Calculated properties

tetragonal YB5C (space group P4mm)
functional: MACE-MPA-0 (machine-learned potential)
formation enthalpy: -0.34 eV/atom

monoclinic BiTaSe4 (space group P2/m)
functional: PBE+D3(BJ)
density of electronic states g(E) within roughly 0.2 eV on either side of the Fermi level: 0.175 states/eV per atom

trigonal VMoN2 (space group P3m1), (0001) in-plane biaxial strain of -0.5%
functional: DFT (PBEsol)
volume per atom: 9.1 Å³ per atom

HfTaC2 (space group P-4m2), -2% biaxial strain in the (100) plane
functional: vdW-DF
volume per atom: 15.0 Å³ per atom

tetragonal Mg5Zn2O7 (space group I4/mmm)
functional: DFT (PBEsol)
mh* (harmonic average over directions): 0.859 m_0

4H-carborundum (space group P6_3mc), +2.4% (0001) biaxial strain, out-of-plane dimension fixed
functional: HSE06@PBE
calculated energy gap: 3.05 eV
measured: unstrained SiC (4H, P63mc): band gap = 3.1 eV (298 K)

CdMgSSe (space group P3m1), +1% biaxial strain in the (11-20) plane
functional: DFT (PBE)
conduction-band effective mass: 0.17 m_0

CoAl (space group Pm-3m), on the lattice of IrAl
functional: MACE-MPA-0 (machine-learned potential)
Voigt–Reuss–Hill shear modulus: 64.30 GPa
Hill Young's modulus EH: 148.2 GPa
C11: 135.7 GPa
C12: 38.69 GPa
C44: 77.64 GPa
polycrystalline Poisson's ratio ν (Hill average): 0.152
measured: unstrained CoAl (B2, Pm-3m): Young's modulus = 294 GPa